Relaxed structures from a DFT study of Sb on As's site at the Ga core of the Lomer edge dislocation in GaAs (F-43m)

They can include metastable forms and reference structures, such as a clean host or a free molecule. Learned potentials proposed many of the starting structures, and made any amorphous part.

The defect in the dipole's cell (As279Ga280Sb, charge +2), relaxed in r2SCAN:
560
Lattice="19.9079 -20.1493 -2.0116 19.9108 20.1493 1.9971 0 0 16.0337" pbc="T T T"
Ga 19.937 -18.004 -0.01
As 22.026 -16.565 -0.013
As 18.066 -16.506 -0.011
Ga 24.439 -12.287 -0.013
Ga 20.449 -12.249 -0.012
Ga 16.555 -12.136 -0.01
Ga 12.637 -11.97 -0.007
As 26.516 -10.886 -0.012
As 22.462 -10.814 -0.013
As 10.619 -10.664 -0.005
As 14.644 -10.67 -0.01
As 18.54 -10.749 -0.011
Ga 8.62 -6.669 0
Ga 12.607 -6.67 -0.009
Ga 16.516 -6.559 -0.01
Ga 20.388 -6.478 -0.011
Ga 24.391 -6.469 -0.011
Ga 28.476 -6.379 -0.011
Ga 32.582 -6.38 -0.011
As 10.617 -5.364 -0.004
As 6.715 -5.223 0
As 14.516 -5.221 -0.007
As 18.375 -5.037 -0.009
As 22.333 -5.026 -0.01
As 26.367 -4.974 -0.011
As 34.689 -4.975 -0.012
As 30.528 -4.854 -0.011
Ga 9.389 -1.24 -0.004
Ga 11.829 -1.243 -0.001
Ga 5.52 -0.841 -0.014
Ga 15.706 -0.841 -0.017
Ga 1.523 -0.744 -0.002
Ga 19.71 -0.744 -0.008
Ga 23.744 -0.698 -0.009
Ga 37.313 -0.697 -0.015
Ga 27.83 -0.618 -0.01
Ga 33.229 -0.618 -0.013
As 19.541 -19.402 1.995
Ga 18.293 -15.093 1.993
Ga 22.258 -15.143 1.992
As 20.33 -13.67 1.992
As 24.348 -13.741 1.991
As 16.479 -13.511 1.995
Ga 18.546 -9.358 1.993
Ga 22.468 -9.369 1.992
Ga 26.508 -9.394 1.993
Ga 10.617 -9.323 1.999
Ga 14.641 -9.325 1.994
As 8.606 -8.01 2.003
As 12.631 -8.011 1.996
As 16.591 -7.927 1.994
As 20.486 -7.899 1.994
As 24.473 -7.929 1.993
As 28.517 -7.876 1.993
Ga 10.607 -4.034 2
Ga 6.828 -3.861 2.005
Ga 14.394 -3.86 1.995
Ga 18.179 -3.629 1.995
Ga 22.147 -3.596 1.995
Ga 26.234 -3.52 1.994
Ga 34.824 -3.52 1.992
Ga 30.53 -3.361 1.993
As 8.784 -2.519 1.997
As 12.439 -2.52 2.005
As 5.097 -2.22 2.001
As 16.13 -2.219 1.999
As 20.065 -2.147 1.997
As 24.072 -2.115 1.995
As 36.983 -2.115 1.99
As 28.232 -2.02 1.994
As 32.826 -2.02 1.991
Ga 8.072 1.839 1.998
Ga 13.155 1.833 2.003
Ga 4.028 2.095 2
Ga 17.202 2.092 2
Ga 21.207 2.144 1.998
Ga 25.141 2.208 1.997
Ga 35.918 2.21 1.988
Ga 28.797 2.688 1.993
Ga 32.261 2.688 1.992
Sb 10.617 3.034 2.001
As 6.203 3.459 1.997
As 15.027 3.453 2.005
As 19.117 3.58 2.002
As 23.081 3.64 2
As 26.776 3.942 1.995
As 34.282 3.942 1.99
As 30.529 4.287 1.992
Ga 8.607 7.719 2
Ga 12.63 7.718 2.001
Ga 16.704 7.858 2.003
Ga 20.696 7.896 2.002
Ga 24.592 8.013 1.998
Ga 28.511 8.179 1.994
As 10.619 9.243 2.001
As 14.629 9.261 2.001
As 18.682 9.33 2.002
As 22.605 9.396 2
As 26.504 9.479 1.998
Ga 24.626 13.587 1.999
Ga 16.757 13.679 2
Ga 20.757 13.669 1.999
As 18.813 15.122 1.998
As 22.768 15.109 1.997
Ga 19.945 -18.003 3.998
As 22.039 -16.566 3.996
As 18.071 -16.507 3.998
Ga 24.438 -12.286 3.997
Ga 20.448 -12.249 3.997
Ga 16.555 -12.136 3.998
Ga 12.637 -11.97 4.001
As 26.51 -10.878 4.002
As 22.461 -10.814 3.996
As 10.619 -10.664 4.003
As 14.644 -10.67 3.998
As 18.54 -10.749 3.998
Ga 8.62 -6.669 4.008
Ga 12.607 -6.67 3.999
Ga 16.516 -6.559 3.998
Ga 20.388 -6.478 3.998
Ga 24.391 -6.469 3.997
Ga 28.475 -6.379 3.998
Ga 32.582 -6.38 3.998
As 10.617 -5.364 4.004
As 6.715 -5.222 4.007
As 14.516 -5.221 4
As 18.375 -5.037 4
As 22.333 -5.025 3.999
As 26.366 -4.973 3.998
As 34.69 -4.975 3.996
As 30.528 -4.854 3.997
Ga 9.389 -1.24 4.003
Ga 11.829 -1.243 4.006
Ga 5.52 -0.841 4.017
Ga 15.705 -0.841 4.014
Ga 1.524 -0.744 4.007
Ga 19.71 -0.744 4.002
Ga 23.744 -0.698 4
Ga 37.313 -0.697 3.994
Ga 27.83 -0.618 3.998
Ga 33.229 -0.618 3.995
As 7.702 0.492 4.02
As 13.525 0.487 4.03
As 3.657 0.689 4.005
As 17.575 0.687 4.006
As 21.603 0.746 4.003
As 25.634 0.822 4.001
As 35.423 0.824 3.993
As 29.286 1.352 3.997
As 31.772 1.352 3.996
Ga 6.402 4.903 4.005
Ga 14.83 4.899 4.011
Ga 18.884 5.002 4.006
Ga 22.853 5.054 4.004
Ga 26.683 5.312 3.999
Ga 34.376 5.313 3.994
Ga 30.53 5.585 3.996
As 8.572 6.227 4.02
As 12.663 6.226 4.021
As 16.794 6.402 4.008
As 20.815 6.474 4.007
As 24.668 6.637 4.002
As 28.52 6.847 3.999
As 32.539 6.847 3.994
Ga 10.62 10.746 4.007
Ga 14.639 10.754 4.005
Ga 18.677 10.776 4.006
Ga 22.598 10.789 4.005
Ga 26.505 10.824 4.002
As 16.673 12.218 4.004
As 20.659 12.246 4.004
As 24.554 12.219 4.003
As 12.631 12.272 4.005
Ga 22.962 16.519 4.002
Ga 18.999 16.553 4.002
As 21.079 18.001 4
Ga 10.617 4.692 4.094
As 19.547 -19.401 6.003
Ga 18.295 -15.093 6.002
Ga 22.261 -15.142 6.001
As 20.332 -13.671 6
As 24.35 -13.741 6
As 16.48 -13.511 6.003
Ga 18.546 -9.357 6.002
Ga 22.468 -9.369 6.001
Ga 26.505 -9.39 6.004
Ga 10.617 -9.323 6.007
Ga 14.64 -9.325 6.002
As 8.606 -8.01 6.012
As 12.631 -8.01 6.004
As 16.591 -7.927 6.003
As 20.485 -7.899 6.002
As 24.471 -7.926 6.003
As 28.516 -7.875 6.003
Ga 10.607 -4.036 6.009
Ga 6.829 -3.863 6.013
Ga 14.393 -3.861 6.003
Ga 18.181 -3.632 6.007
Ga 22.147 -3.596 6.003
Ga 26.233 -3.519 6.002
Ga 34.825 -3.519 6
Ga 30.53 -3.361 6.001
As 8.784 -2.521 6.005
As 12.438 -2.522 6.013
As 5.096 -2.225 6.018
As 16.132 -2.224 6.016
As 20.064 -2.147 6.006
As 24.072 -2.114 6.004
As 36.983 -2.115 5.998
As 28.232 -2.019 6.002
As 32.826 -2.02 6
Ga 8.172 1.903 6.009
Ga 13.05 1.902 6.014
Ga 4.046 2.093 6.008
Ga 17.184 2.09 6.008
Ga 21.199 2.145 6.006
Ga 25.137 2.208 6.005
Ga 35.921 2.21 5.997
Ga 28.796 2.688 6.001
Ga 32.262 2.688 6
As 10.615 3.105 6.039
As 6.234 3.461 6.008
As 14.997 3.454 6.016
As 19.103 3.579 6.011
As 23.076 3.64 6.008
As 26.774 3.941 6.003
As 34.283 3.941 5.998
As 30.529 4.287 6.001
Ga 8.595 7.73 6.017
Ga 12.643 7.73 6.019
Ga 16.705 7.859 6.012
Ga 20.696 7.896 6.01
Ga 24.592 8.013 6.007
Ga 28.512 8.179 6.003
As 10.619 9.243 6.012
As 14.635 9.269 6.014
As 18.684 9.33 6.011
As 22.605 9.397 6.009
As 26.504 9.479 6.006
Ga 24.626 13.587 6.008
Ga 16.757 13.679 6.008
Ga 20.757 13.669 6.008
As 18.813 15.122 6.006
As 22.769 15.109 6.006
Ga 19.947 -18.002 8.007
As 22.042 -16.566 8.004
As 18.072 -16.507 8.006
Ga 24.44 -12.286 8.004
Ga 20.449 -12.249 8.005
Ga 16.555 -12.136 8.007
Ga 12.637 -11.97 8.009
As 26.515 -10.884 8.005
As 22.462 -10.814 8.004
As 10.619 -10.664 8.011
As 14.644 -10.67 8.006
As 18.54 -10.75 8.006
Ga 8.621 -6.67 8.017
Ga 12.607 -6.67 8.008
Ga 16.515 -6.56 8.006
Ga 20.388 -6.479 8.008
Ga 24.389 -6.466 8.006
Ga 28.475 -6.377 8.006
Ga 32.582 -6.378 8.006
As 10.617 -5.365 8.014
As 6.715 -5.223 8.016
As 14.515 -5.222 8.009
As 18.375 -5.039 8.011
As 22.331 -5.024 8.008
As 26.366 -4.973 8.006
As 34.69 -4.974 8.005
As 30.529 -4.853 8.006
Ga 9.392 -1.245 8.012
Ga 11.827 -1.247 8.015
Ga 5.539 -0.827 8.015
Ga 15.686 -0.826 8.013
Ga 1.529 -0.743 8.015
Ga 19.704 -0.743 8.01
Ga 23.741 -0.697 8.008
Ga 37.316 -0.696 8.002
Ga 27.829 -0.618 8.007
Ga 33.23 -0.617 8.004
As 7.739 0.518 8.011
As 13.488 0.515 8.019
As 3.667 0.693 8.014
As 17.565 0.69 8.014
As 21.597 0.747 8.011
As 25.632 0.823 8.01
As 35.426 0.824 8.001
As 29.286 1.352 8.005
As 31.772 1.352 8.005
Ga 10.617 4.63 8.03
Ga 6.407 4.908 8.013
Ga 14.824 4.904 8.018
Ga 18.881 5.003 8.014
Ga 22.852 5.054 8.012
Ga 26.682 5.312 8.008
Ga 34.377 5.313 8.002
Ga 30.53 5.585 8.005
As 8.584 6.211 8.014
As 12.651 6.211 8.016
As 16.792 6.402 8.017
As 20.813 6.473 8.015
As 24.667 6.637 8.011
As 28.52 6.846 8.007
As 32.539 6.847 8.003
Ga 10.62 10.748 8.015
Ga 14.642 10.758 8.017
Ga 18.678 10.777 8.015
Ga 22.599 10.789 8.013
Ga 26.505 10.824 8.011
As 16.675 12.221 8.014
As 20.66 12.247 8.012
As 24.554 12.219 8.011
As 12.631 12.274 8.014
Ga 22.959 16.516 8.013
Ga 19 16.553 8.01
As 21.08 18.002 8.009
As 19.547 -19.401 10.011
Ga 18.295 -15.093 10.01
Ga 22.261 -15.142 10.009
As 20.332 -13.671 10.008
As 24.35 -13.741 10.007
As 16.48 -13.511 10.011
Ga 18.546 -9.358 10.01
Ga 22.469 -9.37 10.009
Ga 26.505 -9.39 10.007
Ga 10.617 -9.323 10.016
Ga 14.64 -9.326 10.01
As 8.606 -8.011 10.02
As 12.631 -8.011 10.012
As 16.59 -7.928 10.011
As 20.486 -7.901 10.01
As 24.471 -7.926 10.008
As 28.516 -7.875 10.009
Ga 10.607 -4.034 10.016
Ga 6.829 -3.864 10.022
Ga 14.392 -3.862 10.012
Ga 18.176 -3.627 10.012
Ga 22.145 -3.596 10.012
Ga 26.233 -3.519 10.011
Ga 34.826 -3.519 10.009
Ga 30.53 -3.361 10.01
As 8.783 -2.519 10.014
As 12.44 -2.521 10.022
As 5.104 -2.217 10.018
As 16.123 -2.216 10.016
As 20.061 -2.146 10.014
As 24.07 -2.114 10.013
As 36.985 -2.114 10.007
As 28.231 -2.019 10.011
As 32.826 -2.019 10.008
Ga 8.183 1.903 10.015
Ga 13.04 1.901 10.02
Ga 4.052 2.096 10.017
Ga 17.178 2.093 10.017
Ga 21.197 2.145 10.015
Ga 25.136 2.209 10.014
Ga 35.922 2.21 10.005
Ga 28.796 2.688 10.01
Ga 32.262 2.688 10.009
As 10.615 3.097 10.018
As 6.241 3.461 10.014
As 14.99 3.454 10.021
As 19.101 3.579 10.019
As 23.074 3.64 10.017
As 26.774 3.941 10.012
As 34.284 3.941 10.007
As 30.529 4.287 10.009
Ga 8.602 7.718 10.017
Ga 12.635 7.718 10.018
Ga 16.704 7.86 10.019
Ga 20.695 7.896 10.018
Ga 24.592 8.012 10.015
Ga 28.511 8.179 10.011
As 10.619 9.241 10.017
As 14.63 9.264 10.018
As 18.683 9.33 10.019
As 22.605 9.396 10.017
As 26.504 9.479 10.014
Ga 24.627 13.586 10.016
Ga 16.759 13.682 10.017
Ga 20.757 13.668 10.017
As 18.815 15.124 10.015
As 22.769 15.107 10.017
Ga 19.945 -18.003 12.016
As 22.039 -16.566 12.012
As 18.071 -16.507 12.014
Ga 24.438 -12.286 12.012
Ga 20.448 -12.249 12.013
Ga 16.554 -12.136 12.015
Ga 12.637 -11.97 12.018
As 26.51 -10.878 12.009
As 22.461 -10.814 12.012
As 10.619 -10.664 12.02
As 14.644 -10.67 12.015
As 18.54 -10.749 12.014
Ga 8.621 -6.67 12.024
Ga 12.607 -6.671 12.015
Ga 16.515 -6.56 12.015
Ga 20.389 -6.479 12.014
Ga 24.391 -6.469 12.014
Ga 28.475 -6.379 12.014
Ga 32.582 -6.38 12.013
As 10.617 -5.365 12.02
As 6.715 -5.224 12.025
As 14.516 -5.222 12.018
As 18.375 -5.039 12.014
As 22.332 -5.026 12.016
As 26.366 -4.974 12.014
As 34.69 -4.975 12.013
As 30.528 -4.854 12.014
Ga 9.392 -1.244 12.021
Ga 11.827 -1.247 12.024
Ga 5.539 -0.827 12.021
Ga 15.686 -0.826 12.018
Ga 1.529 -0.743 12.024
Ga 19.704 -0.743 12.018
Ga 23.741 -0.697 12.017
Ga 37.316 -0.696 12.01
Ga 27.829 -0.618 12.015
Ga 33.23 -0.617 12.012
As 7.739 0.518 12.016
As 13.488 0.514 12.025
As 3.667 0.693 12.021
As 17.565 0.69 12.021
As 21.597 0.747 12.019
As 25.632 0.823 12.018
As 35.426 0.824 12.009
As 29.286 1.352 12.014
As 31.772 1.352 12.013
Ga 10.617 4.63 12.005
Ga 6.407 4.908 12.018
Ga 14.824 4.904 12.022
Ga 18.881 5.003 12.023
Ga 22.852 5.054 12.021
Ga 26.682 5.312 12.016
Ga 34.376 5.313 12.011
Ga 30.53 5.585 12.013
As 8.584 6.211 12.019
As 12.651 6.21 12.02
As 16.792 6.402 12.024
As 20.813 6.473 12.023
As 24.667 6.637 12.019
As 28.52 6.847 12.015
As 32.539 6.847 12.011
Ga 10.62 10.748 12.02
Ga 14.642 10.758 12.019
Ga 18.677 10.776 12.022
Ga 22.599 10.789 12.021
Ga 26.505 10.823 12.019
As 16.675 12.221 12.02
As 20.659 12.245 12.021
As 24.554 12.219 12.02
As 12.631 12.273 12.02
Ga 22.965 16.521 12.019
Ga 19.001 16.553 12.019
As 21.082 18.003 12.017
As 19.541 -19.402 14.019
Ga 18.293 -15.093 14.018
Ga 22.258 -15.143 14.017
As 20.33 -13.67 14.017
As 24.348 -13.741 14.016
As 16.479 -13.511 14.019
Ga 18.546 -9.358 14.018
Ga 22.469 -9.37 14.017
Ga 26.508 -9.395 14.018
Ga 10.617 -9.323 14.024
Ga 14.64 -9.325 14.019
As 8.606 -8.01 14.029
As 12.631 -8.01 14.021
As 16.591 -7.927 14.02
As 20.486 -7.899 14.019
As 24.473 -7.929 14.018
As 28.517 -7.876 14.018
Ga 10.607 -4.036 14.024
Ga 6.829 -3.863 14.03
Ga 14.393 -3.862 14.021
Ga 18.181 -3.632 14.017
Ga 22.147 -3.596 14.02
Ga 26.234 -3.52 14.019
Ga 34.825 -3.52 14.017
Ga 30.53 -3.361 14.018
As 8.784 -2.521 14.022
As 12.438 -2.522 14.031
As 5.096 -2.225 14.018
As 16.132 -2.224 14.016
As 20.064 -2.147 14.022
As 24.072 -2.115 14.021
As 36.983 -2.115 14.014
As 28.232 -2.02 14.019
As 32.826 -2.02 14.016
Ga 8.172 1.903 14.021
Ga 13.05 1.902 14.026
Ga 4.046 2.093 14.026
Ga 17.184 2.09 14.026
Ga 21.199 2.145 14.024
Ga 25.137 2.208 14.022
Ga 35.921 2.21 14.014
Ga 28.796 2.688 14.018
Ga 32.262 2.689 14.017
As 10.615 3.105 13.996
As 6.234 3.461 14.02
As 14.997 3.454 14.027
As 19.103 3.579 14.027
As 23.076 3.64 14.025
As 26.774 3.941 14.02
As 34.283 3.942 14.015
As 30.529 4.287 14.017
Ga 8.595 7.73 14.016
Ga 12.642 7.73 14.017
Ga 16.705 7.859 14.027
Ga 20.696 7.896 14.027
Ga 24.592 8.012 14.023
Ga 28.511 8.179 14.019
As 10.619 9.243 14.023
As 14.635 9.269 14.021
As 18.683 9.33 14.027
As 22.606 9.397 14.025
As 26.504 9.479 14.023
Ga 24.627 13.586 14.025
Ga 16.757 13.679 14.025
Ga 20.757 13.668 14.024
As 18.813 15.122 14.023
As 22.768 15.107 14.02
Ga 10.617 4.692 15.941
As 7.702 0.492 16.007
As 13.525 0.487 16.014
As 3.657 0.689 16.029
As 17.575 0.687 16.029
As 21.603 0.746 16.027
As 25.634 0.822 16.026
As 35.423 0.824 16.018
As 29.286 1.352 16.022
As 31.772 1.352 16.021
Ga 6.402 4.903 16.025
Ga 14.829 4.899 16.029
Ga 18.884 5.002 16.031
Ga 22.853 5.054 16.029
Ga 26.683 5.312 16.024
Ga 34.376 5.313 16.019
Ga 30.53 5.585 16.022
As 8.572 6.227 16.014
As 12.663 6.226 16.015
As 16.794 6.402 16.033
As 20.815 6.474 16.031
As 24.668 6.637 16.027
As 28.52 6.847 16.024
As 32.539 6.847 16.02
Ga 10.62 10.746 16.028
Ga 14.639 10.754 16.03
Ga 18.677 10.776 16.031
Ga 22.598 10.789 16.03
Ga 26.505 10.823 16.027
As 16.673 12.218 16.03
As 20.659 12.246 16.029
As 24.554 12.219 16.029
As 12.631 12.272 16.029
Ga 22.959 16.516 16.024
Ga 18.999 16.553 16.027
As 21.079 18.001 16.024
